DFT results

## BaSrF2Cl2 (Imma), S substituting for Cl (9-fold site), 1 in 8
HSE06@PBE results
calculated widest gap near the Fermi level: 3.849 eV
calculated gap between filled and empty levels: 1.921 eV
net spin moment of the cell: 1 μB
largest spin moment on one atom: 0.436 μB

## LaYO3 (R32)
r2SCAN results
calculated widest gap near the Fermi level: 4.413 eV
calculated gap between filled and empty levels: 4.413 eV

## monoclinic HfPtS2Se2 (Pm), P(Se) center (next to 2 Hf and 1 Pt), 1-in-8 replacement
vdW-DF-C09 results
calculated widest gap near the Fermi level: 0.263 eV
calculated gap between filled and empty levels: 0.000 eV

## orthorhombic InAl2N3 (Cmc21), Zn(Al) center (site 2 of 2), 1-in-8 replacement
LDA results
calculated widest gap near the Fermi level: 1.925 eV
calculated gap between filled and empty levels: 0.000 eV

## orthorhombic ordered Hf0.75Zr0.25O2 (Amm2), Zr(i)× center, 24 atoms per supercell
PBEsol results
calculated widest gap near the Fermi level: 2.141 eV
calculated gap between filled and empty levels: 0.891 eV

## monoclinic scandium sesquioxide, V(O)× center (site 1 of 5), 45 atoms per supercell
r2SCAN results
calculated widest gap near the Fermi level: 2.815 eV
calculated gap between filled and empty levels: 1.046 eV
observed: undoped Sc2O3 (bixbyite, Ia-3): band gap = 6.3 eV

## trigonal ordered Ga0.5Al0.5N (P3m1), Al(i)× center, +1.6% biaxial strain in the (0001) plane, 32-atom supercell
PBE results
calculated widest gap near the Fermi level: 1.172 eV
calculated gap between filled and empty levels: 0.000 eV

## rhombohedral MnO (manganous oxide) (R-3m)
HSE06 results
calculated widest gap near the Fermi level: 2.903 eV
calculated gap between filled and empty levels: 2.903 eV
largest spin moment on one atom: 4.255 μB
observed: ordered moment = 4.7 μB (NaCl type, rhombohedrally distorted, for Mn); MnO (Fm-3m): band gap = 3.7 eV

## hexagonal ordered KBeAs0.5P0.5 (P-6m2), Ge(As) center, 1-in-4 replacement
HSE06 results
calculated widest gap near the Fermi level: 0.852 eV
calculated gap between filled and empty levels: 0.000 eV

## trigonal ordered MoS0.5Se1.5 (P3m1)
r2SCAN results
calculated widest gap near the Fermi level: 0.884 eV
calculated gap between filled and empty levels: 0.884 eV

## Al5P2As3 (R3m)
r2SCAN results
calculated widest gap near the Fermi level: 1.714 eV
calculated gap between filled and empty levels: 1.714 eV

## monoclinic ordered Ge1.5Si1.5N4 (Cc), Si(Ge)× center (site 2 of 3), 28 atoms per supercell
HSE06+D3(BJ) results
calculated widest gap near the Fermi level: 4.716 eV
calculated gap between filled and empty levels: 4.716 eV

## tetragonal AgTcO4 (silver pertechnetate) (I41/a)
HSE06 results
calculated widest gap near the Fermi level: 2.177 eV
calculated gap between filled and empty levels: 2.177 eV

## tetragonal Ba3ZrSnO7 (I4mm), V(Ba)× center (site 1 of 3), 24 atoms per supercell
r2SCAN results
calculated widest gap near the Fermi level: 3.084 eV
calculated gap between filled and empty levels: 0.000 eV

## cubic GeC7 (P-43m), Ca(Ge) center, 1-in-8 replacement
r2SCAN results
calculated widest gap near the Fermi level: 1.063 eV
calculated gap between filled and empty levels: 0.000 eV

## ZnTe (zinc telluride), Mg(Zn) center, 1-in-16 replacement
PBE results
calculated widest gap near the Fermi level: 1.126 eV
calculated gap between filled and empty levels: 1.126 eV
observed: undoped ZnTe (zincblende, F-43m): band gap = 2.28 eV (300 K)